First-principles data

| crystal | system | functional | remark | r$_{min}$(Au–Sb), charge state q = 0 [Å] | off-centre displacement of the Au atom at charge 0 [Å] | r$_{min}$(Au–Sb), charge state q = -1 [Å] | off-centre displacement of the Au atom at charge -1 [Å] |
|---|---|---|---|---|---|---|---|
| zinc-blende indium(III) antimonide | Au substitutional on In | HSE | this charge state isn't settled | 2.66 | 0.00 | 2.67 | 0.00 |